Calculated properties

## ScF3(100) at its fivefold site, reaction Sc(NMe2)2* + F* + Ga(NMe2)3(g) → Sc(NMe2)3* + GaF(NMe2)2(g) at a top Sc atom (originally bonded to 5 F), 1.62 nm² cell
rev-vdW-DF2//r2SCAN+rVV10 results
remark: not checked against measurements; a state may be metastable; includes a rearrangement of the surface
reaction energy of the ligand's uptake: 0.79 eV

## cubic Co (space group Fm3̄m), (11 1̄ 1) face, miscut from (100), without reconstruction
GGA-PBEsol results
remark: not checked against measurements
work function: 4.68 eV

## α-Al₂O₃, calcium–zirconium complex (CaAl–ZrAl), in the q = 0 charge state
r²SCAN results
remark: such values missed their lab check, which had only other elements
initial-state Al 2p binding-energy shift from the perfect crystal (mean over 2 atoms 2.9 Å from the defect's centre): -0.10 eV
initial-state Al 2p binding-energy shift from the perfect crystal (mean over 3 atoms 3.0 Å from the defect's centre): 0.07 eV

## cubic Mo (space group Im3̄m), substitutional tantalum dopant (TaMo), periodic simulation cell of 108 sites
r²SCAN results
Bader charge of Ta: 0.60 e
shortest Ta-Mo distance: 2.75 Å
displacement of Ta off the lattice site: 0.00 Å
coordination number of Ta: 8
relaxation volume: 2.0 Å³
isotropic value of the elastic dipole tensor: 3.5 eV

## gas-phase ligand-exchange reaction Pt(CH₂CHCH₂)₂ + SiCl(CH₃)₃ → Pt(CH₂CHCH₂)Cl + Si(CH₂CHCH₂)(CH₃)₃
transition-state theory with Eckart tunneling on ωB97M-V//ωB97X-D3(BJ) results
remark: not checked against measurements; part of the path wasn't followed, so the barrier may be higher
log10 of the rate constant in cm³ molecule⁻¹ s⁻¹ (100 °C, high-pressure limit): -31.8
log10 of the rate constant in cm³ molecule⁻¹ s⁻¹ (200 °C, high-pressure limit): -28.4
log10 of the rate constant in cm³ molecule⁻¹ s⁻¹ (300 °C, high-pressure limit): -26.1
log10 of the rate constant in cm³ molecule⁻¹ s⁻¹ (400 °C, high-pressure limit): -24.5

## SiH₂(GeH₃)-GeH₃ cluster model of SiGe at the first transition state of silicon–germanium bond scission by HF₂⁻ in water, 1 further explicit water, etchant at 1 mol/L, associative path; at this point: Si-F forms
ωB97M-V/SMD//B3LYP-D4 results
Si-Ge Wiberg bond order (bond to the leaving group): 0.98
intrinsic atomic orbital charge on the central Si: 0.46 e
intrinsic atomic orbital charge on the leaving Ge: 0.21 e
Si-F Wiberg bond order (forming bond): 0.15

## Cl-covered buckled-dimer Si₀.₅Ge₀.₅(100)-p(2×2) (9.8 Cl per nm², starting from the bare surface), lateral cell area of 1.23 nm²
HSE06//r2SCAN+rVV10 results
remark: a rebuilt layer, which a real surface needn't reach; one random arrangement of the alloy; r2SCAN+rVV10 missed its lab check on level shifts
highest occupied level of the slab's upper half (relative to vacuum): -5.85 eV
lowest unoccupied level of the slab's upper half (relative to vacuum): -4.41 eV

## gaseous CoI(CO)3, name: tricarbonyliodocobalt
binary-encounter-Bethe (BEB) theory on G0W0 levels//ωB97X-D3(BJ) results
remark: not checked against measurements; a ground state's spin is unsure
total electron-impact ionization cross section at 10 eV: 0.617 Å²
total electron-impact ionization cross section at 12 eV: 1.86 Å²
total electron-impact ionization cross section at 15 eV: 3.58 Å²
total electron-impact ionization cross section at 20 eV: 6.44 Å²
total electron-impact ionization cross section at 30 eV: 11.5 Å²
total electron-impact ionization cross section at 50 eV: 16.0 Å²

## 4H-SiC (space group P6₃mc), fluorine–titanium complex (FC–TiSi), 4H polytype, charge 0, spin 1/2, on the hexagonal site of Si and the quasi-cubic site of C, about Cs symmetry, nucleus: Si with 4 C at 1.87 to 1.90 Å, 3.25 Å from the atom with the most spin, mean of 2 alike
r2SCAN on HSE06 geometries results
remark: the isotropic part lacks core polarization
isotropic ²⁹Si hyperfine coupling a: -8.74 MHz
axial ²⁹Si hyperfine coupling b (A∥ = a + 2b): -0.57 MHz

## gaseous W(CO)5(NCMe), name: (acetonitrile)pentacarbonyltungsten
G0W0@ωB97X-D3(BJ)//ωB97X-D3(BJ) results
remark: not checked against measurements
binding energy of occupied level 19 (counted from the highest, with levels of like energy grouped): 34.0 eV

## reaction Ir(EtCp)(cod)* → Ir(EtCp)* + cod* on Ir(111) precovered with 5.6 CO per nm², 1.61 nm² cell, cod: 1,5-cyclooctadiene
RPBE//rev-vdW-DF2 results
remark: the barrier may be too high, as the path starts above the reactants' lowest state; DFT didn't follow the whole path; the reactant is unbound in this method, so this means little
activation barrier from the adsorbed reactant: 3.64 eV

## reaction SiH₂CH₃* → SiHCH₃* + H* on Si-terminated ZrSi₂(021) (axes c < a < b)
r2SCAN+rVV10//rev-vdW-DF2 results
remark: the same calculation in rev-vdW-DF2 missed its lab check
activation barrier from the adsorbed reactant: 0.48 eV

## gaseous WOBrF3
ωB97X-D3(BJ) results
dipole moment: 0.73 D

## P diffusion into the stepped Rh(211) surface, 1.4 phosphorus atoms per square nanometre, from its most stable site on the surface to its most stable site 2.15 to 4.3 Å down
BEEF-vdW on rescaled rev-vdW-DF2 geometries results
remark: not checked against measurements; a lower route may have been missed
overall barrier (without zero-point energy): 3.51 eV

## (110) face of GaP with no preadsorbed species, etch step *PH2 + *PH → *P + PH3(g) (PH3 forming from PH2 and a neighbouring PH; once the site has reacted with 3 HF), periodic slab with a lateral area of 1.25 nm²
r2SCAN+rVV10 results
remark: its k-points omit Γ, so the gap may be too wide; the product's form varies between like surfaces
highest occupied level of the slab (after the step, with any gaseous product gone, relative to vacuum): -6.39 eV
lowest unoccupied level of the slab (after the step, with any gaseous product gone, relative to vacuum): -4.60 eV

## ZrHfO₄ (space group Pc), carbon–titanium complex (CO–TiHf), polar orthorhombic phase, Hf and Zr in alternate (001) planes, charge +1, spin 1/2, on the O site with 2 Hf and 1 Zr at a mean 2.11 Å, about C1 symmetry, nucleus: Ti with 6 O at 1.96 to 2.33 Å and 1 C at 2.02 Å, part of the defect, 2.02 Å from the atom with the most spin
HSE results
remark: transition-metal guests' couplings missed their lab check; this charge is never the stable one; much of the isotropic part may be the PAW potential's error; the orbital term is left out, and may be large
isotropic ⁴⁷Ti hyperfine coupling a: 0.36 MHz

## glassy AlOF, ligand transfer F* + SiCl3(CH3) → Cl* + SiFCl2(CH3), which hands Cl to a top Al atom (originally bonded to 4 F and 2 O), lateral cell area of 1.39 nm²
r2SCAN+rVV10 results
remark: one site of one small amorphous model; the starting site has a lower form
Cl-Al distance at the transition state (a bond that the reaction forms): 3.52 Å
Si-F distance at the transition state (a bond that the reaction forms): 2.06 Å
Si-Cl distance at the transition state (a bond that the reaction breaks): 2.19 Å
F-Al distance at the transition state (a bond that the reaction breaks): 3.42 Å
lower bound on the transition state's imaginary frequency: 87 cm-1

## HCO adsorbed on Ru(10-15) precovered with 5.9 C2H5 per nm², 1.35 nm² cell
RPBE//rev-vdW-DF2 results
remark: the same calculation in rev-vdW-DF2 missed its lab check on clean surfaces; the layer rearranges into a higher form than its reference, and a lower one may exist; the layer has a lower arrangement that the search missed; the search may have missed a lower arrangement of the layer
formation energy (against CH4(g), H2O(g) and H2(g)): 2.35 eV
change in adsorption energy from the clean surface (positive if weaker): 0.83 eV

## hydroxyl-terminated hexagonal La₂O₃(0001) with a surface OH density of 10.0 nm⁻², band of the O-H stretch of hydrogen-bonded OH bonded to two La (one mode per cell) at the reacting site before the step O-H* + MoO2Cl2 → O-MoO2Cl* + HCl, lateral cell size 1.2 nm²
r2SCAN+rVV10 results
remark: one of several forms of this termination
mean length of the stretching bonds: 0.969 Å
Cartesian force constant between the bond's two atoms (along the bond): 46.5 eV/Å²
hydrogen-bond length from H to O: 2.12 Å

## HfSi(210) surface reaction CHCHC* → CCHC* + H* (Si-terminated slab, cell edges b < c < a)
r2SCAN+rVV10//rev-vdW-DF2 results
remark: the same calculation in rev-vdW-DF2 missed its lab check
activation barrier from the adsorbed reactant: 1.32 eV

## diamond cubic Si (space group Fd-3m), Ge on Si's site next to Zn on Si's site, net spin 2 μB at charge 0 and 1 μB at charge -1
HISS results
remark: the spin is unsure; such barriers missed their lab check, and real ones can be far lower
Marcus capture barrier (electron capture at charge 0): 0.97 eV
Marcus capture barrier (hole capture at charge -1): 0.11 eV

## amorphous In-Zn oxide (In:Zn = 1:1), Zn atom (bonded to 4 O and 1 H; to 5 O without the defect; 2.21 Å from the defect) at an O vacancy holding two H (charge 0; as two H on metals; the missing O was bonded to 2 In and 2 Zn; nearest metals Zn at 2.0 Å, In at 2.1 Å, Zn at 2.5 Å, In at 2.7 Å and In at 3.4 Å)
r²SCAN results
remark: not checked against measurements; a learned potential made the glass; the structure isn't a minimum in HSE06; with the core hole its sign may differ
initial-state Zn 1s binding-energy shift (relative to its element's mean in the defect-free film): 0.33 eV
initial-state Zn 1s binding-energy shift (relative to the same atom without the defect): 0.18 eV

## V_O + H near the interface of a-HfO₂ on a-SiO₂, 5.5 Å into the a-SiO₂ from interface 1
r²SCAN results
remark: one site in one model; a metastable level in HSE06; the same calculation in HSE06 missed its lab check
transition level above valence band of amorphous HfO2 (+1/0): 3.56 eV

## gas-phase dissociative ionization e⁻ + Hf(MeCp)(NMe2) → Hf(MeCp) + NMe2⁺ (rearranged) + 2 e⁻
PBE0-D3(BJ)//ωB97X-D3(BJ) results
remark: not checked against measurements; a ground state's spin is unsure
thermochemical threshold energy at 0 K: 9.65 eV